Simulation summary

compound  space group  system  functional  remark  semi-local DFT electron affinity (EA) [eV]  semi-local DFT ionization potential (IP) [eV]
(112̄3)-oriented In₃O₃N surface  R3̄m  -  r²SCAN  about 0.3 eV less on a face of like energy  5.20  5.81
(100)-oriented CuGaSnS₄ surface  I4̄  -  r2SCAN+rVV10  a learned potential puts a cut that couldn't be used 0.06 J/m² lower  4.58  6.07
(110)-oriented Cd₄SeS₃ surface  P4̄3m  -  r2SCAN+rVV10  -  4.87  6.23
(100)-oriented PtPS surface  Pbcn  -  r2SCAN+rVV10  -  4.02  5.73
Fe2SiO4  Pnma  (100) surface  r2SCAN+rVV10  -  3.59  3.97
Rb2PtTe2  Immm  (011) surface  r2SCAN+rVV10  -  2.16  3.32
(101)-oriented BiScO₄ surface  P2/c  -  r2SCAN+rVV10  about 1.5 eV less on a face of like energy  5.29  7.16
(0001)-oriented Ga₂SnBr₆ surface  R3  -  r2SCAN+rVV10  -  3.59  6.24
(010)-oriented NaBiO₂ surface  C2/c  -  r2SCAN+rVV10  -  2.76  4.13
pyrochlore Bi2Sn2O7  Fd-3m  (110) surface  r2SCAN+rVV10  the crystal distorts in a learned potential  3.42  6.52
(111̄)-oriented Sr₂DyRuO₆ surface  C2/m  -  r2SCAN+rVV10  from the mean of two faces 1.0 eV apart; about 1.5 eV more on a face of like energy; 4f levels left out  3.18  4.25
HfZr3O8  I-42m  (112) surface  r²SCAN  -  2.81  7.55